Computed values

- BuOH adsorbed on bare RuO2(110), undissociated, 0.85 molecules/nm²: vdW-DF2 (remark: the same calculation in r2SCAN+rVV10 missed its lab check) E_ads (negative for stable adsorption) -1.68 eV